Formula & Space group & System & measured & Method & Work function [eV] \\
\hline
Mo & Im-3m & (001) surface, 11.0 Å film & work function 4.53 eV (bcc, single crystal, (001) face) & PBE & 3.91 \\
GeSc2Te4 & - & As substituting for Te (6-fold site) in a sheet, 1 in 16 & - & PBEsol & 5.70 \\
(001)-oriented rock salt ZrN surface & - & slab thickness = 15.9 Å & ZrN (Fm-3m): work function 3.9 eV & PBE & 2.25 \\
W & Im-3m & (110) surface, 4.5 Å film & work function 5.25 eV ((110) face, clean surface before Cs exposure) & WC & 4.67 \\
TiCo & - & (110) surface slab, ≈8 Å thick, Ti → Zr substitution at the outermost Ti sites & - & revPBE & 3.38 \\
V4GaS8 & F-43m & (001) surface, 9.6 Å film & - & PBEsol & 5.24 \\
Cd3Mg & - & (111) surface slab, slab thickness of about 10 Å & - & PBE & 3.92 \\
ZrGeSi & F222 & (110) surface, 6.6 Å film & - & PBE & 3.85 \\